Task: estimate the CCSD(T) with measured sublimation enthalpies result for the reaction Cu(hfac)(vtms)(g) + 1/2 CH3CH(CH3)OH(g) → Cu(s) + Hhfac(g) + vtms(g) + 1/2 CH3C(CH3)O(g) (Hhfac: hexafluoroacetylacetone (enol), hfac: hexafluoroacetylacetonate, vtms: vinyltrimethylsilane, SiC5H12).
Answer: ΔH_rxn(298 K) 0.73 eV

Task: estimate the LAK on r2SCAN geometries result for an O atom (bonded to 1 Ga and 2 Zn; 2.78 Å from the defect) at interstitial H (charge -1; as H on metal; nearest metals Zn at 1.7 Å, Zn at 1.8 Å, Zn at 2.3 Å, Zn at 2.4 Å and Zn at 2.7 Å) in amorphous Ga-Zn-O with Ga:Zn = 1:1 (remark: such values missed their lab check; a learned potential made the glass; usually not the lowest form at this charge; includes a lasting rearrangement of the glass).
Answer: C_Q (e²qQ/h) of ¹⁷O 4.68 MHz

Q: What does r2SCAN give for an O atom (bonded to 1 In and 3 Zn at 1.88 to 2.15 Å) in amorphous In-Zn-O with In:Zn = 1:5 (quenched structure 4, no defects) (remark: such values missed their lab check; a learned potential made the glass; the sign means little, as η is near 1)?
A: The C_Q (e²qQ/h) of ¹⁷O is -1.96 MHz and the EFG asymmetry parameter η is 0.99.

Task: estimate the r2SCAN on HSE06 geometries result for an interstitial beryllium atom next to a boron substitutional on gallium in GaN (gallium nitride) (charge +1, spin 1/2, about Cs symmetry, nucleus: Ga with 4 N at 1.93 to 2.04 Å, 3.25 Å from the atom with the most spin, mean of 2 alike) (remark: this charge is never the stable one; the isotropic part lacks core polarization; in a test radical the isotropic part was over 25% off the all-electron value).
Answer: gallium-69 contact hyperfine constant 44.4 MHz and ⁶⁹Ga anisotropic hyperfine parameter b (A∥ = a + 2b) 1.98 MHz

Q: What does r2SCAN+rVV10 give for an F atom (bonded to Si, and to Zr of the surface; F-Si 1.67 Å, F-surface Zr 2.35 Å) of intact adsorbed SiF4 on clean monoclinic ZrO2(-111) slab (0.75 nm⁻² coverage) (remark: at best metastable, as a reacted form is lower)?
A: The height z (z = 0 at the top heavy atom of the adsorbate-free surface) is 0.9 Å.

Q: What does one-shot HSE06 on r2SCAN+rVV10 orbitals and geometries give for a Pca2_1 Hf0.5Zr0.5O2 (011) slab in vacuum (4 cation layers) (polarization along c, alternating Hf and Zr planes, 1 F⁻ adsorbed on the positive surface and as many O replaced by F on the negative surface per 37 Å² cell) (remark: not checked against measurements; the bare film is only metastable)?
A: The ΔE_rxn per surface charge pair for bare slab + HF → modified slab + H2O is -4.105 eV and the change in ionization potential relative to the bare film (from the bulk VBM, averaged over both surfaces) is 1.10 eV.

Task: estimate the PBEsol on HSE06 geometries result for Sr on Hf's site next to W on Hf's site in monoclinic HfO2 [P21/c] (charge -2, spin 1, about C1 symmetry, nucleus: Hf with 7 O at 1.95 to 2.35 Å, 3.43 Å from the atom with the most spin).
Answer: Voronoi atomic spin population ρ 0.026 electrons

Q: What does optB86b-vdW on r2SCAN geometries give for a zirconium substitutional on molybdenum in MoP (molybdenum phosphide) [#187] (rich limits from the elemental reference phases or the onset of spontaneous vacancy formation, neglecting secondary compound phases) (remark: not checked against measurements)?
A: The defect formation energy of dissolved Zr, Mo-rich chemical potentials, bulk Zr reference is -0.77 eV and the defect formation energy of dissolved Zr, P-rich chemical potentials, bulk Zr reference is -2.14 eV.